DFT results

formula & space group & system & theory & remark & magnetic moment [μB per atom] \\
\hline
MgMnZnN$_3$ & Cc, no. 9 & +1.2% biaxial strain in the (100) plane & PBE & - & 0.33 \\
Cs$_2$Co$_3$SnF$_{12}$ & R$\bar{3}$m, no. 166 & - & PBE+U & - & 0.17 \\
Co$_3$Si$_2$ & P$\bar{6}$m2, no. 187 & on the lattice of Ru3Si2 & WC & - & 0.60 \\
rock-salt nickel(II) oxide & - & - & RPBE & not the ground state & 0.95 \\